Computed values

Formula	Space group	Theory	Result
Rh₂Pt₃Sn	#70	r²SCAN	resistivity–mean free path product along the worst axis 12.9 ×10⁻¹⁶ Ω m²; current spin polarisation P 47 %
ZrV₂Ru₅B₂	#127	r²SCAN	resistivity–mean free path product along the worst axis 86.3 ×10⁻¹⁶ Ω m²
La₂NiRh₃Ga₄	#115	r²SCAN	resistivity–mean free path product along the worst axis 28.9 ×10⁻¹⁶ Ω m²; current spin polarisation P 5 %
Sr₂ZrPd₃As₄	#115	r²SCAN	resistivity–mean free path product along the worst axis 319 ×10⁻¹⁶ Ω m²
Hf3Pd12Zn	P4/mmm	r²SCAN	resistivity–mean free path product along the worst axis 43.5 ×10⁻¹⁶ Ω m²
Ru₅AuGa₆	#71	r²SCAN	resistivity–mean free path product along the worst axis 27.5 ×10⁻¹⁶ Ω m²
HfTiRh₂	#63	r²SCAN	resistivity–mean free path product along the worst axis 12.9 ×10⁻¹⁶ Ω m²
HfPt4Al3	R-3m	r²SCAN	resistivity–mean free path product along the worst axis 19.0 ×10⁻¹⁶ Ω m²
LaHf₂N₃	#164	r²SCAN	resistivity–mean free path product along the worst axis 19.3 ×10⁻¹⁶ Ω m²
Zr₄In	#74	r²SCAN	resistivity–mean free path product along the worst axis 29.3 ×10⁻¹⁶ Ω m²
Y5Se6	C2/m	r²SCAN+rVV10	resistivity–mean free path product along the worst axis 24.0 ×10⁻¹⁶ Ω m²
WCr₃B₄	#44	r²SCAN	resistivity–mean free path product along the worst axis 29.4 ×10⁻¹⁶ Ω m²
CaHg₄F₁₂	#139	r²SCAN	resistivity–mean free path product along the worst axis 45.9 ×10⁻¹⁶ Ω m²
Ca₃Ga₅	#63	r²SCAN	resistivity–mean free path product along the worst axis 64.6 ×10⁻¹⁶ Ω m²
Sr₂Ag₄SnBi₃	#115	r²SCAN+rVV10	resistivity–mean free path product along the worst axis 86.3 ×10⁻¹⁶ Ω m²
NaRa₃PdO₆	#167	r²SCAN	resistivity–mean free path product along the worst axis 80.9 ×10⁻¹⁶ Ω m²; current spin polarisation P -100 %